Computed values

## monoclinic Bi2LaLi2Na in C2/m, Ca_Na, 1 in 4
r2SCAN+D3(BJ)-ATM results
computed largest Eg near the Fermi energy: 0.387 eV
computed highest occupied to lowest unoccupied eigenvalue gap: 0.000 eV